First-principles data

- MgYGe (space group P-62m): r²SCAN largest atomic magnetic moment 0.28 μ_B, volume magnetization μ0M 0.16 T, absolute DOS spin polarization at EF 13 %, energy of the lowest non-ferromagnetic order relative to the ferromagnetic state 39 meV per magnetic atom
- NiF3 (nickel trifluoride) (space group C2/c): r²SCAN+U largest atomic magnetic moment 1.00 μ_B, volume magnetization μ0M 0.27 T, absolute DOS spin polarization at EF 100 %
- MgCu3Rb4F12 (space group Im-3): r²SCAN largest atomic magnetic moment 0.77 μ_B, volume magnetization μ0M 0.13 T, energy of the lowest non-ferromagnetic order relative to the ferromagnetic state 3 meV per magnetic atom
- millerite (nickel monosulfide) (space group R3m): r²SCAN largest atomic magnetic moment 0.57 μ_B, volume magnetization μ0M 0.00 T, absolute DOS spin polarization at EF 0.00 %, energy of the lowest non-ferromagnetic order relative to the ferromagnetic state -5 meV per magnetic atom [observed: NiS (phase not stated): ordered moment 1.7 μB (for Ni, antiferromagnetic phase, absolute moment)]
- VF2 (vanadium(II) fluoride) (space group Pmmn): r²SCAN+U+rVV10 largest atomic magnetic moment 2.22 μ_B, volume magnetization μ0M 0.00 T, energy of the lowest non-ferromagnetic order relative to the ferromagnetic state -11 meV per magnetic atom
- Co6FeSi3 (space group P21/m): r²SCAN largest atomic magnetic moment 3.14 μ_B, volume magnetization μ0M 1.10 T, absolute DOS spin polarization at EF 49 %, energy of the lowest non-ferromagnetic order relative to the ferromagnetic state 38 meV per magnetic atom
- FeMnGe2 (space group P21): r²SCAN largest atomic magnetic moment 2.97 μ_B, volume magnetization μ0M 1.01 T, absolute DOS spin polarization at EF 3 %, energy of the lowest non-ferromagnetic order relative to the ferromagnetic state 9 meV per magnetic atom
- Zn2BeVNb4 (space group I4/mcm): r²SCAN largest atomic magnetic moment 1.24 μ_B, volume magnetization μ0M 0.00 T, absolute DOS spin polarization at EF 0.00 %, energy of the lowest non-ferromagnetic order relative to the ferromagnetic state -59 meV per magnetic atom